At the DFT-r2SCAN level, Sr2Cu2PuS5 [C2/m] shows a mean Bader basin volume (Sr) of 18.7 Å³, a mean Bader basin volume (Cu) of 13.1 Å³, a mean Bader basin volume (Pu) of 18.4 Å³ and a mean Bader basin volume (S) of 26.9 Å³.
According to r2SCAN+rVV10, Cs2Sc2PaTe6 [C2/m] has a mean Bader basin volume (Cs) of 40.0 Å³, a mean Bader basin volume (Sc) of 12.1 Å³, a mean Bader basin volume (Pa) of 23.1 Å³ and a mean Bader basin volume (Te) of 47.5 Å³.
According to r2SCAN+rVV10, Ca₂AcPaSe₆ [R3] has a mean Bader basin volume (Ca) of 14.2 Å³, a mean Bader basin volume (Ac) of 26.7 Å³, a mean Bader basin volume (Pa) of 20.3 Å³ and a mean Bader basin volume (Se) of 38.9 Å³.
At the r2SCAN+rVV10 level, Pr3PtI3 [I4132] shows a mean Bader basin volume (Pr) of 22.9 Å³, a mean Bader basin volume (Pt) of 37.8 Å³ and a mean Bader basin volume (I) of 45.8 Å³.
According to r2SCAN+U, Ba₂NiRhO₆ [Fm3̄m] has a mean Bader basin volume (Ba) of 20.6 Å³, a mean Bader basin volume (Ni) of 8.5 Å³, a mean Bader basin volume (Rh) of 9.5 Å³ and a mean Bader basin volume (O) of 11.7 Å³.
According to DFT-r2SCAN, SrIr6SiAs3 [P-6m2] has a mean Bader basin volume (Sr) of 15.5 Å³, a mean Bader basin volume (Ir) of 17.6 Å³, a mean Bader basin volume (Si) of 7.3 Å³ and a mean Bader basin volume (As) of 14.9 Å³.
At the DFT-r2SCAN level, YbH₂ [Fm3̄m] shows a mean Bader basin volume (Yb) of 16.1 Å³ and a mean Bader basin volume (H) of 9.7 Å³.
According to DFT-r2SCAN, Y₄MgCu₅ [P4/mmm] has a mean Bader basin volume (Y) of 16.5 Å³, a mean Bader basin volume (Mg) of 6.7 Å³ and a mean Bader basin volume (Cu) of 24.9 Å³.
According to DFT-r2SCAN, Nd₂WO₆ [P2₁2₁2₁] has a mean Bader basin volume (Nd) of 16.6 Å³, a mean Bader basin volume (W) of 8.7 Å³ and a mean Bader basin volume (O) of 14.4 Å³.
At the DFT-r2SCAN level, BaPdCuSn₂ [I4̄m2] shows a mean Bader basin volume (Ba) of 27.0 Å³, a mean Bader basin volume (Pd) of 23.6 Å³, a mean Bader basin volume (Cu) of 18.4 Å³ and a mean Bader basin volume (Sn) of 27.2 Å³.
At the DFT-r2SCAN level, ScMgHf [P4/nmm] shows a mean Bader basin volume (Sc) of 15.7 Å³, a mean Bader basin volume (Mg) of 24.8 Å³ and a mean Bader basin volume (Hf) of 28.4 Å³.
According to DFT-r2SCAN, Zr₃TaPd₁₂ [P4/mmm] has a mean Bader basin volume (Zr) of 12.5 Å³, a mean Bader basin volume (Ta) of 13.4 Å³ and a mean Bader basin volume (Pd) of 16.8 Å³.
At the DFT-r2SCAN level, FeCo4 [I4/m] shows a mean Bader basin volume (Fe) of 10.6 Å³ and a mean Bader basin volume (Co) of 11.3 Å³.
At the r2SCAN+rVV10 level, ordered Cs₁.₅Na₀.₅Sb [C2/c] shows a mean Bader basin volume (Cs) of 41.9 Å³, a mean Bader basin volume (Na) of 12.1 Å³ and a mean Bader basin volume (Sb) of 58.2 Å³.
At the DFT-r2SCAN level, Ag₁₄ZnIn [Amm2] shows a mean Bader basin volume (Ag) of 17.5 Å³, a mean Bader basin volume (Zn) of 14.7 Å³ and a mean Bader basin volume (In) of 18.1 Å³.
At the DFT-r2SCAN level, Cr2FeIr9 [P4/mmm] shows a mean Bader basin volume (Cr) of 8.7 Å³, a mean Bader basin volume (Fe) of 9.1 Å³ and a mean Bader basin volume (Ir) of 15.4 Å³.
At the DFT-r2SCAN level, Rh₂IrZn₉ [P1̄] shows a mean Bader basin volume (Rh) of 17.2 Å³, a mean Bader basin volume (Ir) of 20.2 Å³ and a mean Bader basin volume (Zn) of 12.2 Å³.
At the r2SCAN+rVV10 level, C₃H₂AgN₃O₃ [P2₁/c] shows a mean Bader basin volume (Ag) of 18.7 Å³, a mean Bader basin volume (C) of 7.1 Å³, a mean Bader basin volume (O) of 14.3 Å³, a mean Bader basin volume (N) of 12.4 Å³ and a mean Bader basin volume (H) of 2.3 Å³.
According to DFT-r2SCAN, Rh₂Al [Pnma] has a mean Bader basin volume (Rh) of 17.8 Å³ and a mean Bader basin volume (Al) of 5.1 Å³.
According to DFT-r2SCAN, TiNbSb [Pnma] has a mean Bader basin volume (Ti) of 12.5 Å³, a mean Bader basin volume (Nb) of 18.3 Å³ and a mean Bader basin volume (Sb) of 26.9 Å³.
At the DFT-r2SCAN level, Tl₂Pb₂OsO₆ [C2/m] shows a mean Bader basin volume (Tl) of 28.1 Å³, a mean Bader basin volume (Pb) of 21.8 Å³, a mean Bader basin volume (Os) of 10.4 Å³ and a mean Bader basin volume (O) of 14.0 Å³.
According to r2SCAN+rVV10, Ba₂In₂Sb₃ [C2/m] has a mean Bader basin volume (Ba) of 29.9 Å³, a mean Bader basin volume (In) of 27.9 Å³ and a mean Bader basin volume (Sb) of 44.4 Å³.
According to DFT-r2SCAN, Y₂PdPt [P2₁/m] has a mean Bader basin volume (Y) of 15.7 Å³, a mean Bader basin volume (Pd) of 27.8 Å³ and a mean Bader basin volume (Pt) of 29.4 Å³.
At the r2SCAN+U level, Rb₃Mg₂PuCl₉ [P3̄m1] shows a mean Bader basin volume (Rb) of 30.0 Å³, a mean Bader basin volume (Mg) of 5.5 Å³, a mean Bader basin volume (Pu) of 23.0 Å³ and a mean Bader basin volume (Cl) of 33.3 Å³.